Simulation summary

Zr2AuZn (P4/mmm); LDA; density of states within about 0.2 eV of the Fermi level 0.944 states/eV per atom; mean Fermi velocity 3.623 10⁵ m/s
CuSi (Pm-3m, No. 221); HSE; density of states within about 0.2 eV of the Fermi level 0.310 states/eV per atom; mean Fermi velocity 14.39 10⁵ m/s